sphalerite zinc selenide, +1% uniaxial strain along [110], other dimensions held by HSE12s -> theoretical minimum direct band gap 2.555 eV; vs experimental value: unstrained ZnSe (zincblende, F-43m): band gap = 2.67 eV
Ag$_{2}$HgSnS$_{3}$Se (Cm, No. 8), +1% uniaxial strain along [010] by DFT-PBEsol -> ΔE vs. the undeformed cell 0.319 meV atom⁻¹, σ$_{uniaxial}$ (tensile > 0) 0.408 GPa
SrMgZn (P4/nmm, No. 129) by DFT-HSE06 -> density of electronic states g(E) within roughly 0.2 eV on either side of the Fermi level 0.506 states/eV per atom
WRh$_{3}$ (P6$_{3}$/mmc, No. 194) by DFT-PBEsol (remark: without LO-TO splitting) -> top zone-centre optical mode 254 cm-1
magnesium germanide (P4/nmm, No. 129) by revTPSS -> density of electronic states g(E) within roughly 0.2 eV on either side of the Fermi level 0.276 states/eV per atom
zircon-type ZrSiO$_{4}$, +2% biaxial strain in the (110) plane by DFT-PBEsol -> softest optical mode frequency at q = 0 (negative if unstable) 138.7 cm-1, κ$_{l}$,avg (300 K) 16.90 W m⁻¹ K⁻¹, basal-plane (⊥ c) lattice thermal conductivity at T = 300 K 16.46 W m⁻¹ K⁻¹, phonon thermal conductivity along the c-axis at 300 K 17.76 W m⁻¹ K⁻¹, κ$_{l}$,avg (300 K, no isotope scattering) 17.16 W m⁻¹ K⁻¹; vs experimental value: unstrained ZrSiO4 (zircon, I41/amd): thermal conductivity = 0.05 W/(cm K) (ceramic), thermal conductivity = 0.0401 W/(cm K) (single crystal, in the basal plane, 318.7 K, natural crystal with some impurity), thermal conductivity = 4.8 W/(m K) (along c, 298 K)
magnesium metagermanate (R32, No. 155), on the lattice of MgSiO3 by G0W0+BSE -> n$_{BSE}$(589 nm) 1.823; vs experimental value: unstrained MgGeO3 (phase not stated): refractive index = 1.759 (at 589 nm, greatest principal value)
RhAl$_{3}$ (P4/nmm, No. 129) by DFT-r2SCAN -> density of electronic states g(E) within roughly 0.2 eV on either side of the Fermi level 0.401 states/eV per atom